Computed values

PtPdSi2 (Pmn21); PBEsol; a-axis lattice constant: 3.539 Å; cell parameter along the b axis: 5.553 Å; unit-cell parameter c: 5.993 Å
AgInSn (P3m1, no. 156); r2SCAN; a-axis lattice constant: 3.534 Å; unit-cell parameter c: 6.518 Å; crystal density: 8.043 g cm⁻³; average nearest-neighbor distance: 2.890 Å; shortest nearest-neighbor distance: 2.884 Å
wolframite-type InVO₄; PBE; a-axis lattice constant: 4.776 Å; cell parameter along the b axis: 5.720 Å; unit-cell parameter c: 4.983 Å; crystal density: 5.609 g cm⁻³; average nearest-neighbor distance: 1.847 Å; ∠(a, c) of the conventional cell: 91.89 degrees; vs measured: InVO4 (phase not stated): density = 4.61 g/cm³ (crystalline phase)
Pt₂AgCu₄Al₃ (Cm, no. 8); PBE; a-axis lattice constant: 12.17 Å; cell parameter along the b axis: 4.202 Å; unit-cell parameter c: 7.034 Å; crystal density: 9.187 g cm⁻³; average nearest-neighbor distance: 2.506 Å; ∠(a, c) of the conventional cell: 123.1 degrees
Hf₃InN₄ (Pm-3m, no. 221), N-site O (O(N)) (next to 6 Hf), 1 in 16; PBE; a-axis lattice constant: 4.616 Å; doped-site bond distance d_avg, averaged over the 6 nearest neighbours: 2.444 Å; relative variation of the volume per atom: 0.561 %
vacancy-ordered double perovskite Cs₂SnCl₆; r2SCAN; a-axis lattice constant: 10.46 Å; crystal density: 3.469 g cm⁻³; average nearest-neighbor distance: 2.731 Å; shortest nearest-neighbor distance: 2.454 Å; vs measured: a = 10.37 Å (K2PtCl6 type (J1_1))
TiTaSi2 (Immm), Hf substituting for Ti, 1 in 8; PBEsol; a-axis lattice constant: 3.561 Å; cell parameter along the b axis: 4.490 Å; unit-cell parameter c: 7.495 Å; doped-site bond distance d_avg, averaged over the 12 nearest neighbours: 2.846 Å; relative variation of the volume per atom: 1.197 %
NaLaZr₂O₆ (I-42m, no. 121); PBE; a-axis lattice constant: 5.736 Å; unit-cell parameter c: 8.388 Å; crystal density: 5.299 g cm⁻³; average nearest-neighbor distance: 2.195 Å; mean interatomic distance between zirconium and its 6 nearest neighbouring atoms: 2.102 Å
zinc-blende SiGe (F-43m, no. 216); PBE; a-axis lattice constant: 5.612 Å; crystal density: 3.784 g cm⁻³; average nearest-neighbor distance: 2.430 Å; mean interatomic distance between silicon and its 4 nearest neighbouring atoms: 2.430 Å
w-BN (P63mc); PBEsol; a-axis lattice constant: 2.542 Å; unit-cell parameter c: 4.205 Å; crystal density: 3.501 g cm⁻³; average nearest-neighbor distance: 1.560 Å; mean interatomic distance between boron and its 4 nearest neighbouring atoms: 1.564 Å; vs measured: a = 2.55 Å (wurtzite, 300 K), density = 3.47 g/cm³ (wurtzite, calculated from X-ray data)
L12 LaPb3 (Pm-3m); PBE; a-axis lattice constant: 4.978 Å; crystal density: 10.24 g cm⁻³; average nearest-neighbor distance: 3.520 Å; mean interatomic distance between lead and its 12 nearest neighbouring atoms: 3.520 Å; vs measured: a = 4.902 Å (L1_2)
CdBr2, In substituting for Cd in a sheet, 1 in 12; r2SCAN; a-axis lattice constant: 4.028 Å; distance between the outermost atomic planes: 3.195 Å; doped-site bond distance d_avg, averaged over the 6 nearest neighbours: 2.911 Å; areal strain based on area per atom: 0.818 %
SnPtS3Se (Pm), V substituting for Sn, 1 in 4; PBE+D3(BJ); a-axis lattice constant: 5.219 Å; cell parameter along the b axis: 3.662 Å; unit-cell parameter c: 6.282 Å; doped-site bond distance d_avg, averaged over the 6 nearest neighbours: 2.433 Å; relative variation of the volume per atom: -3.845 %
Sr₂RuSnO₆ (I4/m, no. 87), Sn-site Pb (Pb(Sn)), 1 in 4; PBEsol; a-axis lattice constant: 5.601 Å; unit-cell parameter c: 8.209 Å; doped-site bond distance d_avg, averaged over the 6 nearest neighbours: 2.212 Å; relative variation of the volume per atom: 2.043 %
HfWO₅ (Pm, no. 6); r2SCAN; a-axis lattice constant: 3.882 Å; cell parameter along the b axis: 3.780 Å; unit-cell parameter c: 6.530 Å
Mg2CdZnTe4 (P3m1), In substituting for Zn, 1 in 4; PBEsol; a-axis lattice constant: 4.544 Å; unit-cell parameter c: 14.75 Å; doped-site bond distance d_avg, averaged over the 4 nearest neighbours: 2.931 Å; relative variation of the volume per atom: 2.289 %
Li4NF (I41/a), O substituting for N, 1 in 8; PBEsol; a-axis lattice constant: 4.854 Å; unit-cell parameter c: 9.846 Å; doped-site bond distance d_avg, averaged over the 8 nearest neighbours: 2.080 Å; relative variation of the volume per atom: 0.787 %
GeSi₄ (R-3m, no. 166), Si-site Al (Al(Si)) (site 2 of 4), 1 in 24; PBE; a-axis lattice constant: 3.921 Å; unit-cell parameter c: 48.02 Å; doped-site bond distance d_avg, averaged over the 4 nearest neighbours: 2.454 Å; relative variation of the volume per atom: 0.902 %
HfZrCO (R3m, no. 160); PBEsol; a-axis lattice constant: 3.241 Å; unit-cell parameter c: 16.03 Å; crystal density: 10.17 g cm⁻³; average nearest-neighbor distance: 2.260 Å; shortest nearest-neighbor distance: 2.220 Å
BiSb₃STe₅ (R3m, no. 160); PBE+D3(BJ); a-axis lattice constant: 4.236 Å; unit-cell parameter c: 58.54 Å
Cs₂ScInF₆ (Fm-3m, no. 225); PBE; a-axis lattice constant: 9.462 Å; crystal density: 4.231 g cm⁻³; average nearest-neighbor distance: 2.370 Å; shortest nearest-neighbor distance: 2.041 Å
C14 ScOs₂, Sc-site Mg (Mg(Sc)), 1 in 12; r2SCAN; a-axis lattice constant: 5.173 Å; unit-cell parameter c: 8.547 Å; doped-site bond distance d_avg, averaged over the 16 nearest neighbours: 3.062 Å; relative variation of the volume per atom: -0.238 %
YSc₄In₃N₈ (Pm, no. 6); PBEsol; a-axis lattice constant: 5.630 Å; cell parameter along the b axis: 3.257 Å; unit-cell parameter c: 10.72 Å; crystal density: 6.209 g cm⁻³; average nearest-neighbor distance: 2.258 Å; ∠(a, c) of the conventional cell: 99.45 degrees
SrTiO₃ (R3m, no. 160); PBEsol; a-axis lattice constant: 5.511 Å; unit-cell parameter c: 6.754 Å; crystal density: 5.145 g cm⁻³; average nearest-neighbor distance: 2.073 Å; mean interatomic distance between strontium and its 12 nearest neighbouring atoms: 2.756 Å; vs measured: SrTiO3 (Pm-3m): density = 5.12 g/cm³ (293 K)